First-principles data

r2SCAN+rVV10 predicts that the reaction O-AlMe2* + H2O2 → O-AlMe(OOH)* + CH4 (co-reactant's ligand exchange; following O-H* + AlMe3 → O-AlMe2* + CH4; the grafted Al is bonded to one O and one OH of the surface) on α-cristobalite SiO2(101) with 4.9 single silanols per nm² (1.63 nm² cell) has a lower bound on the transition state's imaginary frequency of 1161 cm-1.
r2SCAN+rVV10 predicts that the etch step (*N)2(*NH)SiF + HF(g) + HF(g) → (*N)(*NH)SiF2 + *NH + HF(g) (HF breaking the Si-N back bond (to *N), with a second HF as the proton's relay) on amorphous Si3N4 surface bearing 4.3 fluorine atoms and 4.3 NH groups per square nanometer (Si site with initial bond lengths Si-F 1.59 Å and Si-N 1.69, 1.80, 1.84 Å, breaking the 1.80 Å bond, 1.16 nm² cell) (remark: one patch of a glass that a learned potential made; one site of one small amorphous model; the surface is metastable, as it has a lower form) has a lower bound on the transition state's imaginary frequency of 368 cm-1.
r2SCAN+rVV10 predicts that the etch step (*Si)GeH2(OH) + HF(g) + H2O(g) → *SiH + GeH2F(OH)(g) + H2O(g) (HF breaking the last Ge-Si back bond, with H2O as the proton's relay) on H-covered Si(111) with one adatom bound to each topmost Si (in-plane cell area of 1.15 nm²) (remark: the reference surface relaxed to a lower form; the saddle covers only part of the step) has a lower bound on the transition state's imaginary frequency of 231 cm-1.
r2SCAN+rVV10 gives the etch step COF2(g) → COF (on 1 Mg and 1 O) + F (on 2 Mg), with the surface's Mg-O parted (COF2 breaking its C-F bond) on clean MgO(100) surface (in-plane cell area of 1.41 nm²) (remark: the saddle covers only a later part of the step; the saddle may be that of another motion; so low a frequency is only rough) a lower bound on the transition state's imaginary frequency of 94 cm-1.